Calculated properties

DFT (r2SCAN) run on Sr2RhPd3Ga4 (P-4m2) finished: shear modulus = 29.1 GPa, Young's modulus = 79.0 GPa, Poisson ratio = 0.36, density = 7.43 g/cm³, hydrostatic bulk modulus = 91.9 GPa, universal anisotropy index = 0.38
DFT (r2SCAN) run on ClO3SeSm (Pnma, orthorhombic) finished: shear modulus = 18.7 GPa, Young's modulus = 48.4 GPa, Poisson ratio = 0.30, density = 4.42 g/cm³, hydrostatic bulk modulus = 29.4 GPa, universal anisotropy index = 7.2
DFT (r2SCAN) run on Ba2Ga3Sn (Fmmm, orthorhombic) finished: shear modulus = 33.9 GPa, Young's modulus = 80.0 GPa, Poisson ratio = 0.18, density = 5.48 g/cm³, hydrostatic bulk modulus = 41.2 GPa, universal anisotropy index = 0.21
DFT (r2SCAN) run on ordered Hf0.5Zr0.5Zn2 (F-43m, cubic) finished: shear modulus = 74.7 GPa, Young's modulus = 185 GPa, Poisson ratio = 0.24, density = 8.99 g/cm³, hydrostatic bulk modulus = 118 GPa, universal anisotropy index = 0.01
DFT (r2SCAN) run on MnPdSb2Ti2 (R3m, rhombohedral) finished: shear modulus = 51.4 GPa, Young's modulus = 132 GPa, Poisson ratio = 0.28, density = 7.21 g/cm³, hydrostatic bulk modulus = 100 GPa, universal anisotropy index = 0.17
DFT (r2SCAN) run on Mn5Ru6Ga (Cmmm) finished: shear modulus = 114 GPa, Young's modulus = 289 GPa, Poisson ratio = 0.27, density = 9.82 g/cm³, hydrostatic bulk modulus = 207 GPa, universal anisotropy index = 0.66
DFT (r2SCAN) run on Ba2IrRhSn4 (Amm2, orthorhombic) finished: shear modulus = 27.9 GPa, Young's modulus = 72.7 GPa, Poisson ratio = 0.31, density = 8.08 g/cm³, hydrostatic bulk modulus = 59.2 GPa, universal anisotropy index = 1.1
DFT (r2SCAN) run on potassium perrhenate (KReO4) (I41/a, tetragonal) finished: shear modulus = 13.8 GPa, Young's modulus = 35.0 GPa, Poisson ratio = 0.27, density = 4.73 g/cm³, hydrostatic bulk modulus = 25.5 GPa, universal anisotropy index = 0.32 [lab value: density = 4.68 g/cm³ (tetragonal), bulk modulus = 18 GPa]